{"formula": "Ni2Al", "sg": "Pnma", "xc": "r2SCAN", "volume [Å³ per atom]": 11.2}
{"formula": "ScHfSb", "sg": "P4/nmm", "case": "W substituting for Sc, 1 in 8", "xc": "r2SCAN", "density of states within about 0.4 eV of the Fermi level [states/eV per atom]": 0.726}
{"formula": "Y6Zn5Sn", "sg": "Immm", "case": "neutral B interstitial, 24-atom cell, from the pure elements", "xc": "LDA", "remark": "doubtful: it includes the strain energy of another functional's geometry", "defect formation energy [eV]": 0.70}
{"formula": "Rb2P2MnS6", "sg": "P21/c", "case": "(010) surface, 18.3 Å film", "xc": "LDA", "net moment [μB per atom]": 0.45}
{"formula": "ferroelectric NbLiO3", "sg": "No. 161", "case": "germanium atom occupying a niobium lattice site (Ge_Nb), substitution level 1/8", "xc": "r2SCANh", "net spin moment of the cell [μB]": 1, "largest spin moment on one atom [μB]": 0.249}
{"formula": "La4SeS3O4", "sg": "No. 8", "xc": "PBEsol", "energy of formation [eV per atom]": -2.71}
{"formula": "Pb3CdSSe3", "case": "neutral Pb-on-Cd antisite in a sheet, 32-atom cell", "xc": "r2SCAN", "remark": "doubtful", "electron affinity [eV]": 3.15}
{"formula": "Ta-Ag compound Ta3Ag2", "sg": "No. 139", "case": "(110)-oriented surface, t_film = 7.1 Å", "xc": "PBEsol", "work function [eV]": 4.64}
{"formula": "La2Pd3InSi4 (lanthanum palladium indium silicide)", "sg": "No. 115", "case": "neutral silicon vacancy (V_Si) (site 3 of 3), calculated in a cell of 30 atoms", "xc": "r2SCAN", "mean outward shift of the defect site's first shell of neighbours [Å]": -0.035, "largest shift of a host atom [Å]": 0.420}
{"formula": "Y2IrRh3Ge4 (yttrium iridium rhodium germanide)", "sg": "No. 21", "case": "indium atom occupying a germanium lattice site (In_Ge) (next to 1 Ge and 4 Rh), substitution level 1/12", "xc": "HSE06", "remark": "doubtful: it includes the strain energy of another functional's geometry", "substitution energy [eV]": 1.31}
{"formula": "SnPbTi2O6 (tin lead titanium oxide)", "sg": "No. 107", "xc": "r2SCAN", "volume [Å³ per atom]": 13.3}
{"formula": "Cs4Ag2PBi", "sg": "No. 38", "case": "neutral silver vacancy (V_Ag), vs. pure elements, 32 atoms/cell", "xc": "PET-MAD-S 1.6 (machine-learned potential)", "defect formation energy [eV]": 1.05}